DFT results

Within r2SCAN, the (023) surface plane of Mo₂Nb₃Ti₄ in P-1 is found to have a work function of 4.5 eV.

Within HSE06, Mg8ZnN6 in P63/mcm is found to have a calculated least direct gap of 2.20 eV, a density of 3.08 g/cm³ and an energy above competing phases of 53 meV/atom.